HSE06 gives interstitial hydrogen in a monoclinic HfO2(010) stack between TiN(001) electrodes, enriched by 7.5 O per nm² (d = 2.1 Å from the electrode's outermost plane, interface 1, 9.4×10¹³ cm^-2) (remark: one site in one model; not checked against measurements) a formation energy at the electrode's Fermi level (against H2 molecules) of -0.42 eV.